| crystal | theory | remark | nearest-neighbour distance to Ag at the preferred adsorption site [Å] | elevation above the unadsorbed surface's outermost atom at the energetically lowest site [Å] | q_Bader at the most stable adsorption site [e] | magnitude of the adatom's Hirshfeld magnetic moment (spin only) at the lowest-energy site [μB] |
|---|---|---|---|---|---|---|
| Ir/Ag(111) (single adatom, 3% biaxial compression) | r²SCAN+rVV10 | functionals disagree on its spin | 2.58 | 1.94 | -0.28 | 1.38 |